organosilicate glass (SiCOH) with 25% of its bridges as Si-CH<sub>2</sub>-Si (Si<sub>32</sub>C<sub>16</sub>O<sub>48</sub>H<sub>32</sub> model), reaction Si-C + HCl → Si-Cl + H-C of one molecule with one Si-C bond, at one 1.84 Å bond picked as typical, with the attacked Si bonded to 3 O and 1 C, and the leaving C to 2 H and 2 Si at angles of 105°, 106° and 132° to the bond
functional: r2SCAN+rVV10
remark: barely checked against measurements; the glass is a bond-switching model; probably about 0.2 eV too low, to judge by coupled cluster on molecules
ΔE‡ (relative to the separated gas molecule and glass): 1.65 eV
activation energy relative to the molecule's lowest-energy state next to the bond: 2.02 eV

diamond cubic elemental silicon [Fd-3m], complex formed by substitutional Sb and a H interstitial, net spin 0 μB at charge +2 and 1 μB at charge +1
functional: r2SCAN
remark: one charge is never the lowest (negative U); the pair isn't bound at some charges; such values missed their lab check
luminescence band width at 0 K for capture of an electron by the defect with charge +2: 0.08 eV
emission linewidth at 0 K for hole capture by the +1 charge state: 0.08 eV

gaseous TiH3Cl, name: chlorotrihydridotitanium
functional: ωB97X-D3(BJ)
zero-point vibrational energy: 0.515 eV
smallest harmonic wavenumber: 351 cm-1
highest harmonic vibrational frequency: 1853 cm-1

RhH(PF<sub>3</sub>)<sub>4</sub> + NH<sub>3</sub> + H<sub>2</sub> thermal ALD of Rh on an Rh(111) substrate, reactants dosed in the order listed, doses: 10 Pa for 2 s then 100 Pa for 10 s then 100 Pa for 10 s, with 5 s purges
functional: a mean-field microkinetic model on rev-vdW-DF2 (worse than guessing on published processes)
remark: this model missed its lab check; no growth of Rh, with solid Rh2P favoured; that may be false, as this functional puts deposition too far uphill
net Rh growth per cycle at 100 °C: 0.12 atoms/nm²

gaseous TaCl4(OiPr), name: tetrachloro(isopropoxo)tantalum
functional: B2GP-PLYP-D3(BJ)//ωB97X-D3(BJ)
remark: not checked against measurements
vertical ionisation energy (VIE): 10.70 eV
IE_ad: 9.57 eV
VEA: 1.63 eV
AEA: 1.94 eV
vertical detachment energy of the anion: 2.23 eV

Si3N4 on Si(001), mean line of the regular N atoms inside the amorphous Si3N4 in a stack
functional: PBEsol on HSE06 geometries
remark: one small model of the interface
standard deviation of the initial-state N 1s core-level shift across atoms: 0.38 eV

amorphous InGaO_x (In/Ga = 1/1), O atom (of a hydroxyl; neighbours In at 2.23 Å (which has 5 O), In at 2.27 Å (6 O), In at 2.43 Å (6 O); H at 0.980 Å; 0.98 Å from the defect) at an O vacancy holding two H (charge +2; as one H on metal and a hydroxyl; the missing O was bonded to 2 In and 1 Ga; nearest metals Ga at 1.9 Å, In at 2.3 Å, In at 2.3 Å, Ga at 3.6 Å and In at 3.7 Å)
functional: r2SCAN
remark: such values missed their lab check; a learned potential made the glass
NQCC C_Q for ¹⁷O: -5.15 MHz
electric field gradient asymmetry parameter: 0.78

the gas-phase reaction SbEt3 + NH3 → SbEt2(NH2) + C2H6
functional: transition-state theory on ωB97M(2)//PBE0-D3(BJ)
remark: not checked against measurements; the barrier from the reactants' complex may be much higher
log10 of the rate per molecule in s⁻¹ at a co-reactant partial pressure of 100 Pa and 200 °C: -20.4
log10 of the rate per molecule in s⁻¹ at a co-reactant partial pressure of 100 Pa and 300 °C: -16.3
log10 of the rate per molecule in s⁻¹ at a co-reactant partial pressure of 100 Pa and 400 °C: -13.4

amorphous SiO2 with 4.1 OH per nm², Ru atom (in a molecule with no bond to the surface; bonded to 10 C) of intact adsorbed (2,4-dimethylpentadienyl)(ethylcyclopentadienyl)ruthenium, coverage 0.69 per nm²
functional: HSE06 ΔSCF on r2SCAN+rVV10 geometries
remark: not checked against measurements; one small patch, and a learned potential made the glass; the surface is metastable, as it has a lower form; less sure for a transition metal in a compound
core-level Ru 3d5/2 binding-energy shift (relative to Ru bonded to 10 C in gaseous Ru(EtCp)(dmpd)): 0.26 eV

wurtzite gallium mononitride, Ir interstitial, net spin 1 μB at charge +2 and 0 μB at charge +1
functional: HISS
remark: one charge is never the lowest (negative U); such values missed their lab check
energy released on relaxing charge state +2 from the equilibrium geometry of charge state +1 to its own: 0.62 eV
Huang–Rhys factor in charge state +2, starting from the geometry of charge state +1: 14
accepting-mode phonon energy ħΩ for charge state +2, along the +2/+1 configuration coordinate: 39 meV
energy released on relaxing charge state +1 from the equilibrium geometry of charge state +2 to its own: 0.70 eV
Huang–Rhys factor in charge state +1, starting from the geometry of charge state +2: 14
accepting-mode phonon energy ħΩ for charge state +1, along the +2/+1 configuration coordinate: 46 meV

the reaction BH2N(C(CH3)(NCH3))(CH3)* → Me-amd* + BH2* on Ru(0001), Me-amd: N,N'-dimethylacetamidinate
functional: optB88-vdW//rev-vdW-DF2
remark: not checked against measurements
ΔE<sub>r</sub> (each adsorbed species calculated separately): 0.55 eV

RhAl [Pm-3m], randomly placed interstitial O atoms, 2.8 per 100 lattice sites
functional: PBEsol
ρ: 8.06 g cm⁻³
ΔV/V<sub>0</sub> vs. the defect-free crystal with equal site count (uncertainty ≥ 0.5 percentage points): 2.7 %

pristine Cu(111), reaction CH3O3S* + H2O → MeSO3H + OH* at a full inhibitor layer of methanesulfonic acid (bound by MeSO3H → CH3SO3* + ½ H2; 5.4 per nm²), 1.48 nm² cell
functional: r2SCAN+rVV10
remark: other bonds change too
H–O separation at the saddle point for the bond that forms: 0.98 Å
d<sub>TS</sub>(O–H) of the bond cleaved in the reaction: 1.88 Å
shorter of the two scissile oxygen–copper bond distances at the transition state: 2.23 Å
longer of the two scissile O–Cu bond lengths in the TS geometry: 3.48 Å
TS imaginary frequency (lower bound): 47 cm-1
ΔZPE‡ relative to the separated reactants: 0.07 eV

Si on Ti's site in a stack of monoclinic HfO2(010) between TiN(001) electrodes, in the electrode's outer plane at interface 1, at a site bonded to 5 N + 1 O, 9.4×10¹³ per cm²
functional: PBEsol
remark: one site in one model; not checked against measurements
E^f (electrode Fermi level, μ_Si from Si, μ_Ti from hcp Ti): 3.34 eV

P substituting for Co at the coincidence interface of Si-terminated CoSi2(111) with Ta-terminated WC-type TaN(0001), one solute atom per 0.86 nm², matched at 7:12 surface cells, rotated by 10.9°, TaN strained by -2.2% and -2.2%
functional: RPBE
remark: not checked against measurements; an idealized interface, with no sites tried inside the TaN
energy of the solute at its most stable segregation site minus that on a substitutional site in bulk CoSi<sub>2</sub>: -0.16 eV

(2×1)-O/W(110) with 1/2 ML of O at 3-fold sites, inhibitor layer of (dimethylamino)trimethylsilane (bound by SiMe3(NMe2) → SiC3H9* + C2H6N*), 1.70 nm² cell, 0.6 molecules per nm²
functional: r2SCAN+rVV10
remark: sensitive to the site
E<sub>vac</sub> − E<sub>F</sub>: 4.18 eV